Computed values

| formula | system | theory | remark | substitutional energy [eV] |
|---|---|---|---|---|
| Heusler HfAu2In | Cd on the In site (CdIn), 1 in 8 | rev-vdW-DF2 | doubtful: it includes the strain energy of another functional's geometry | -0.30 |